Calculated properties

When AuO in P21/c is calculated with SevenNet-l3i5 (machine-learned potential) (remark: doubtful: it relaxed to a cell whose proportions differ from the given one's by over 8%), the volume is 16 Å³ per atom. When CoFe3B4 in Cm is calculated with r2SCAN (remark: doubtful: it relaxed to a cell whose proportions differ from the given one's by over 8%), the volume is 8 Å³ per atom.